DFT results

crystal, case, theory, remark, solution energy (taking up monoclinic ZrO2 and giving off rutile TiO2) [eV per Zr], magnitude of the change in the vacuum-level step ΔE_vac due to doping [eV]
a free-standing (101) film of 6 cation layers cut from anatase (I41/amd) TiO2, "2×1 cell, bare, doped with 1 Zr for Ti per 39 Å² cell, dopants in the middle layers", PBEsol on r²SCAN+rVV10 geometries, not checked against measurements, 0.586, 0.07